| formula | space group | case | method | remark | result |
|---|---|---|---|---|---|
| hexagonal BiInTi4N2 | P-6m2 | B_{N} defect, 1 in every 8 substituted | r2SCAN+rVV10 | - | electronic DOS in a window of about ±0.4 eV centered on the Fermi energy 0.608 states/eV per atom |
| monoclinic Ir2Fe | C2/m | (100) surface plane, 9.3 Å slab | r²SCAN | not the ground state; doubtful | vacuum work function 5.0 eV |
| tetragonal ZnRh5W4 | P4/mmm | (110) surface plane, 5.8 Å slab | HISS | - | vacuum work function 4.7 eV |
| triclinic Li4TeO5 | P-1 | Mg_{Li} defect (site 2 of 5), 1 in every 16 substituted | GGA-PBEsol | - | substitutional energy -0.2 eV |